DFT results

When the scandium chromium telluride Sc6CrTe2 (P-62m) is calculated with r2SCAN meta-GGA, the mean spins by Hirshfeld partitioning (Cr) is 2.99 μB.

When Zr3Co2AuAl3 intermetallic (P-62m) is calculated with r2SCAN meta-GGA, the mean spins by Hirshfeld partitioning (Co) is 1.19 μB.